Calculated properties

Crystal & Case & Functional & Remark & Result \\
\hline
intermediate complex in the ligand exchange MoOF4 + Al(CH3)2Cl → MoOClF3 + Al(CH3)2F in the gas phase & singlet, with both the old and the new bonds & ωB97X-D3(BJ) & - & interatomic distance R(Mo-F) for the bond cleaved during the reaction 2.20 Å; molybdenum-fluorine bond order from Mayer analysis for the bond that the reaction breaks 0.30; interatomic distance R(Al-Cl) for the bond cleaved during the reaction 2.39 Å; aluminum-chlorine bond order from Mayer analysis for the bond that the reaction breaks 0.43; Mo-Cl internuclear distance for the bond formed in going from reactants to products 2.43 Å; MBO(Mo–Cl) for the bond formed during the reaction 0.77 \\
MoOF4 + HI → MoOF3I + HF TS (protolysis, gas phase) & singlet path & ωB97X-D3(BJ) & - & d(Mo–F) of the breaking bond 2.07 Å; Mayer bond order of the breaking Mo–F bond 0.48; d(H–I) of the breaking bond 1.86 Å; Mayer bond order of the breaking H–I bond 0.53; forming Mo–I bond length 3.00 Å; Mayer bond order of the developing molybdenum–iodine bond 0.62 \\
pre-reaction complex of the gas-phase insertion MoOF4 + SiF2 → MoO(SiF3)F3 & singlet & ωB97X-D3(BJ) & - & interatomic distance R(Mo-F) for the bond cleaved during the reaction 1.94 Å; molybdenum-fluorine bond order from Mayer analysis for the bond that the reaction breaks 0.60; Mo-Si internuclear distance for the bond formed in going from reactants to products 3.28 Å; MBO(Mo–Si) for the bond formed during the reaction 0.05; Si-F internuclear distance for the bond formed in going from reactants to products 2.17 Å; MBO(Si–F) for the bond formed during the reaction 0.26 \\
reactant complex for MoOF4(g) + SiH3NHSiH3(g) → MoO(N(SiH3)2)F3(g) + HF(g) & singlet; second reactant: a molecular model of an imide bridge; surface modeled: silicon nitride & ωB97X-D3(BJ) & - & interatomic distance R(Mo-F) for the bond cleaved during the reaction 1.85 Å; molybdenum-fluorine bond order from Mayer analysis for the bond that the reaction breaks 0.90; interatomic distance R(H-N) for the bond cleaved during the reaction 1.02 Å; hydrogen-nitrogen bond order from Mayer analysis for the bond that the reaction breaks 0.89; Mo-N internuclear distance for the bond formed in going from reactants to products 2.45 Å; MBO(Mo–N) for the bond formed during the reaction 0.35 \\
the transition state of the gas-phase ligand exchange MoOF4 + SiH2Cl2 → MoOClF3 + SiH2ClF & singlet path & ωB97X-D3(BJ) & - & d(Mo–F) of the breaking bond 2.21 Å; Mayer bond order of the breaking Mo–F bond 0.27; d(Si–Cl) of the breaking bond 2.40 Å; Mayer bond order of the breaking Si–Cl bond 0.53; forming Mo–Cl bond length 2.42 Å; Mayer bond order of the developing molybdenum–chlorine bond 0.75 \\
gas-phase reaction MoOF4 + B(OH)(OSiH3)2 → MoO(OB(OSiH3)2)F3 + HF & second reactant: a molecular model of boron's hydroxyl; surface modeled: silica & ωB97X-D3(BJ) & - & bond length r(Mo–F) (reactant 1, reacting bond) 1.84 Å; Mayer's bond order for the reacting molybdenum-fluorine bond in the first-listed reactant 0.90; Hirshfeld charge q_Mo in reactant 1 1.13 e; r(H-O) for the reacting bond of reactant 2 0.96 Å; Mayer bond order in reactant 2 of the H–O bond involved in the reaction 0.91 \\
gaseous MoF2(OH)⁻ & triplet, anion of: difluoro(hydroxo)molybdenum & ωB97X-D3(BJ) & a ground state's spin is unsure & distance from the molybdenum centre to a ligand fluorine atom 1.913 Å; d(Mo–O) 1.915 Å; F–Mo–F valence angle 121 deg; F–Mo–O valence angle 119 deg \\
the reactant complex of the gas-phase reaction MoF6 + Si(NH2)4 → Mo(NH2)F5 + SiF(NH2)3 & singlet; second reactant: a molecular model of an amino group; surface modeled: silicon nitride & ωB97X-D3(BJ) & - & interatomic distance R(Mo-F) for the bond cleaved during the reaction 1.87 Å; molybdenum-fluorine bond order from Mayer analysis for the bond that the reaction breaks 0.89; interatomic distance R(Si-N) for the bond cleaved during the reaction 1.82 Å; silicon-nitrogen bond order from Mayer analysis for the bond that the reaction breaks 0.85; Mo-N internuclear distance for the bond formed in going from reactants to products 2.24 Å; MBO(Mo–N) for the bond formed during the reaction 0.65 \\
the transition state of the gas-phase silylation MoF5 + SiH4 → Mo(SiH3)F4 + HF & doublet path & ωB97X-D3(BJ) & - & d(Mo–F) of the breaking bond 2.14 Å; Mayer bond order of the breaking Mo–F bond 0.45; d(H–Si) of the breaking bond 1.79 Å; Mayer bond order of the breaking H–Si bond 0.31; forming Mo–Si bond length 2.69 Å; Mayer bond order of the developing molybdenum–silicon bond 0.70 \\
gas-phase reaction MoOF4 + cyclo[OSiH2OSiH2OSiH2OSiH2] → MoO(OSiH2OSiH2OSiH2OSiH2F)F3 & second reactant: a molecular model of a siloxane ring of four Si; surface modeled: silica & ωB97X-D3(BJ) & the new group bends back onto the metal, which a surface may not allow & distance in the product between the formerly bonded Mo and F atoms 4.87 Å; Mayer bond index for the cleaved Mo-F bond in the product 0.00; length of the newly formed Mo–O bond in the product 1.84 Å; Mayer bond order of the new Mo-O bond in the product 1.01; length of the newly formed Si–F bond in the product 1.60 Å; Mayer bond order of the new Si-F bond in the product 1.09 \\
saddle point for the gas-phase MoF6 + SiH2I2 → MoF5I + SiH2FI ligand-exchange reaction & singlet path & ωB97X-D3(BJ) & - & d(Mo–F) of the breaking bond 2.22 Å; Mayer bond order of the breaking Mo–F bond 0.32; d(Si–I) of the breaking bond 2.68 Å; Mayer bond order of the breaking Si–I bond 0.63; forming Mo–I bond length 2.79 Å; Mayer bond order of the developing molybdenum–iodine bond 0.94 \\
the gas-phase abstraction MoOF4 + SiCl3 → MoOF3 + SiCl3F & - & ωB97X-D3(BJ) & - & bond length r(Mo–F) (reactant 1, reacting bond) 1.84 Å; Mayer's bond order for the reacting molybdenum-fluorine bond in the first-listed reactant 0.90; Hirshfeld charge q_Mo in reactant 1 1.13 e \\